Calculated properties

[r2SCAN] Ca2 Ga3 Ir4 Ta1 in C222, silicon-on-gallium substitution (Si_Ga) (4-fold site), 1/9 substitution: unit-cell parameter a = 5.875 Å, unit cell dimension b = 5.878 Å, cell parameter along the c axis = 10.77 Å, average nearest-neighbor distance at the 4-coordinate dopant site = 2.447 Å, ΔV_atom/V_atom = -0.474 %
[r2SCAN] Ni3 Rh1 Sb4 Sr2 in C222 (remark: doubtful: the k-mesh, or the interpolation on it, may be too coarse): unit-cell parameter a = 6.390 Å, unit cell dimension b = 6.447 Å